{"compound": "solid Mo(C8H12Ge)(CO)3 (C8H12Ge has SMILES [CH2-][Ge]([CH3])([CH3])[c]1cc[cH-]c1)", "system": "P-1 molecular crystal with 4 formula units in the primitive unit cell", "method": "PBE0-D4//rev-vdW-DF2", "remark": "the same calculation in rev-vdW-DF2 missed its lab check on differences between like compounds", "energy of sublimation in the static-lattice approximation [kJ/mol]": 93.6, "ΔH_subl at 298 K (est., static energy less 2RT) [kJ/mol]": 88.6, "D4 dispersion correction to the static sublimation energy [kJ/mol]": 102.3}
{"compound": "sublimation 1/2 Ga2(C2H4S2)2(Me)2(s) → GaC3H7S2(g) (C2H4S2 has SMILES [S-]CC[S-])", "system": "molecular crystal, SG P-1, 1 f.u./primitive cell", "method": "r²SCAN-D4//rev-vdW-DF2", "remark": "the same calculation in rev-vdW-DF2 missed its lab check on differences between like compounds; a free molecule has an imaginary mode", "energy of sublimation in the static-lattice approximation [kJ/mol]": 131.4, "ΔH_sub(298 K) [kJ/mol]": 125.8}
{"compound": "phase change ZnCl2 (solid) → ZnCl2 (gas)", "system": "framework structure, space group P21/c, 12 formula units per primitive cell", "method": "r²SCAN+rVV10//rev-vdW-DF2", "remark": "the same calculation in rev-vdW-DF2 missed its lab check on differences between like compounds", "energy of sublimation in the static-lattice approximation [kJ/mol]": 155.8, "ΔH_sub(298 K) [kJ/mol]": 152.3}
{"compound": "solid Rh(C13H19)(cod) (C13H19 has SMILES C=C(C)[CH-]C1=CCC2CC1C2(C)C)", "system": "molecular crystal, space group P21, 4 formula units per primitive cell, hypothetical packing copied from the Ir analogue", "method": "rev-vdW-DF2", "remark": "this method missed its lab check on differences between like compounds; this functional's sublimation energies depend on the pseudopotentials", "energy of sublimation in the static-lattice approximation [kJ/mol]": 122.2, "ΔH_subl at 298 K (est., static energy less 2RT) [kJ/mol]": 117.3, "static sublimation energy without molecular relaxation [kJ/mol]": 126.1, "conformational energy change from the in-crystal to the relaxed gas-phase geometry [kJ/mol]": -3.8}
{"compound": "sublimation reaction 1/2 Ta2Br10(s) = TaBr5(g)", "system": "C2/m molecular crystal with 3 formula units in the primitive unit cell", "method": "r²SCAN-D4//rev-vdW-DF2", "remark": "the same calculation in rev-vdW-DF2 missed its lab check on differences between like compounds", "energy of sublimation in the static-lattice approximation [kJ/mol]": 81.4, "ΔH_sub(298 K) [kJ/mol]": 76.5}
{"compound": "sublimation In2(OtBu)6(s) → In2(OtBu)6(g)", "system": "molecular crystal, space group P-1, 1 formula unit per primitive cell, an ordered model of a disordered crystal", "method": "PBE0-D4//rev-vdW-DF2", "remark": "the same calculation in rev-vdW-DF2 missed its lab check on differences between like compounds", "energy of sublimation in the static-lattice approximation [kJ/mol]": 122.2, "ΔH_sub(298 K) [kJ/mol]": 118.7, "D4 dispersion correction to the static sublimation energy [kJ/mol]": 150.1}
{"compound": "solid Co(C15H27Si)(C6H10) (C15H27Si has SMILES Cc1c(C)c([Si](C)(C)C(C)(C)C)[c-](C)c1C, C6H10 has SMILES C=C(C)C(=C)C)", "system": "molecular crystal, SG P-1, 2 f.u./primitive cell, hypothetical packing modeled on the Rh analog", "method": "r²SCAN+rVV10//rev-vdW-DF2", "remark": "the same calculation in rev-vdW-DF2 missed its lab check on differences between like compounds", "energy of sublimation in the static-lattice approximation [kJ/mol]": 130.6, "ΔH_subl at 298 K (est., static energy less 2RT) [kJ/mol]": 125.6}
{"compound": "solid W(C9H14Si)(CO)3 (C9H14Si has SMILES C[Si](C)(C)c1ccccc1)", "system": "molecular crystal, SG P-1, 2 f.u./primitive cell, hypothetical packing modeled on the Mo analog", "method": "r²SCAN+rVV10//rev-vdW-DF2", "remark": "the same calculation in rev-vdW-DF2 missed its lab check on differences between like compounds", "energy of sublimation in the static-lattice approximation [kJ/mol]": 127.2, "ΔH_subl at 298 K (est., static energy less 2RT) [kJ/mol]": 122.3}
{"compound": "sublimation 1/3 Ga3(CH4N)3H6(s) → GaCH6N(g) (CH4N has SMILES C[NH-])", "system": "molecular crystal, space group Pna21, 4 formula units per primitive cell", "method": "r²SCAN+rVV10//rev-vdW-DF2", "remark": "the same calculation in rev-vdW-DF2 missed its lab check on differences between like compounds", "energy of sublimation in the static-lattice approximation [kJ/mol]": 150.8, "ΔH_subl at 298 K (est., static energy less 2RT) [kJ/mol]": 145.9}
{"compound": "Ti(C5H5)2Cl2 in the solid state", "system": "molecular crystal, SG P-1, 4 f.u./primitive cell, hypothetical packing modeled on the Zr analog", "method": "r²SCAN-D4//rev-vdW-DF2", "remark": "the same calculation in rev-vdW-DF2 missed its lab check on differences between like compounds", "energy of sublimation in the static-lattice approximation [kJ/mol]": 104.3, "ΔH_sub(298 K) [kJ/mol]": 99.2, "D4 dispersion correction to the static sublimation energy [kJ/mol]": 51.6}
{"compound": "solid Al(C19H36N3)Cl2 (C19H36N3 has SMILES CC(C)N(C(=NC1CCCCC1)[N-]C1CCCCC1)C(C)C)", "system": "C2/c molecular crystal with 2 formula units in the primitive unit cell", "method": "PBE0-D4//rev-vdW-DF2", "remark": "the same calculation in rev-vdW-DF2 missed its lab check on differences between like compounds", "energy of sublimation in the static-lattice approximation [kJ/mol]": 134.4, "ΔH_subl at 298 K (est., static energy less 2RT) [kJ/mol]": 129.5, "D4 dispersion correction to the static sublimation energy [kJ/mol]": 132.6}
{"compound": "solid Sn(iPr-amd)2", "system": "molecular crystal, space group Pbca, Z = 8", "method": "rev-vdW-DF2", "remark": "this method missed its lab check on differences between like compounds; this functional's sublimation energies depend on the pseudopotentials", "energy of sublimation in the static-lattice approximation [kJ/mol]": 128.2, "ΔH_sub(298 K) [kJ/mol]": 124.1, "static sublimation energy without molecular relaxation [kJ/mol]": 133.4, "conformational energy change from the in-crystal to the relaxed gas-phase geometry [kJ/mol]": -5.2}
{"compound": "sublimation reaction 1/2 W2(O2CCF3)4(s) = WC4F6O4(g)", "system": "molecules joined by long bonds, space group P-1, 1 formula unit per primitive cell, hypothetical packing copied from the Mo analogue", "method": "rev-vdW-DF2", "remark": "this method missed its lab check on differences between like compounds; this functional's sublimation energies depend on the pseudopotentials", "energy of sublimation in the static-lattice approximation [kJ/mol]": 470.0, "ΔH_sub(298 K) [kJ/mol]": 462.4}
{"compound": "solid In2(C4H10N2O2)(iPr)4 (C4H10N2O2 has SMILES CN([O-])CCN(C)[O-])", "system": "molecular crystal, space group P-1, 2 formula units per primitive cell, hypothetical packing copied from the Ga analogue", "method": "PBE0-D4//rev-vdW-DF2", "remark": "the same calculation in rev-vdW-DF2 missed its lab check on differences between like compounds; the real compound may be bridged, and far less volatile", "energy of sublimation in the static-lattice approximation [kJ/mol]": 119.5, "ΔH_subl at 298 K (est., static energy less 2RT) [kJ/mol]": 114.6, "D4 dispersion correction to the static sublimation energy [kJ/mol]": 126.3}
{"compound": "solid Hf(C5Me5)(iPr-famd)Cl2", "system": "molecular crystal, space group P212121, 4 formula units per primitive cell, hypothetical packing copied from the Zr analogue, an ordered model of a disordered crystal", "method": "rev-vdW-DF2", "remark": "this method missed its lab check on differences between like compounds; this functional's sublimation energies depend on the pseudopotentials", "energy of sublimation in the static-lattice approximation [kJ/mol]": 132.8, "ΔH_subl at 298 K (est., static energy less 2RT) [kJ/mol]": 127.9, "static sublimation energy without molecular relaxation [kJ/mol]": 138.1, "conformational energy change from the in-crystal to the relaxed gas-phase geometry [kJ/mol]": -5.3}
{"compound": "BBr3 in the solid state", "system": "P63/m molecular crystal with 2 formula units in the primitive unit cell", "method": "r²SCAN-D4//rev-vdW-DF2", "remark": "the same calculation in rev-vdW-DF2 missed its lab check on differences between like compounds", "energy of sublimation in the static-lattice approximation [kJ/mol]": 43.9, "ΔH_sub(298 K) [kJ/mol]": 39.0, "D4 dispersion correction to the static sublimation energy [kJ/mol]": 26.1}